HSE predicts that the HfOTi2 (100) surface (Cmmm, No. 65) (film 6.9 angstroms in thickness) has a work function φ of 4.02 eV.
vdW-DF3-opt2 predicts that a thin film exposing the (100) face of CaGa2Ni2 (with a thickness of about 8 Å) has a DOS within ~0.2 eV of EF of 0.570 states/eV per atom.
revTPSS gives the Be2MgSe3 (010) surface (Cc, No. 9) (film 17.3 angstroms in thickness) (remark: doubtful: it includes the strain energy of another functional's geometry) a surface energy per unit area of 0.49 J m⁻².
GGA-PBEsol gives the point defect Si(Ga) in AlGaPdRu (F-43m, No. 216) (substituted fraction x = 1/8) a ΔE_sub of 0.09 eV.